Q: What does rev-vdW-DF2 give for IPPt2 [P-4m2]?
A: The V/N is 22.5 Å³ per atom.